First-principles data

We ran PBEsol on AlGa₄N₂P₃ (space group R3m, No. 160) (remark: without LO-TO splitting) and found that its maximum zone-center phonon frequency (no LO-TO splitting) is 677 1/cm.